DFT results

formula  case  theory  remark  Co 2p3/2 relative binding energy (substrate line set to zero) [eV]  initial-state Co 2p3/2 chemical shift referenced to the substrate signal [eV]  Co 2p3/2 XPS shift due to final-state effects, measured from the substrate's own peak [eV]
bare Co(0001)  surface Co atom (bonded to 9 Co, and to Cl and Mo of the adsorbate; 0.1 Å above the adsorbate-free surface's top heavy atom) beside the adsorbed product of the step MoCl4* → MoCl3* + Cl* (earlier: MoCl5 dissociates at its bond to Cl), coverage 1.19 per nm²  r2SCAN ΔSCF on r2SCAN+rVV10 geometries  its lab check passed, but had no case like this; the product may have lower forms; about the mean of a spin-split line  -0.13  -0.11  -0.02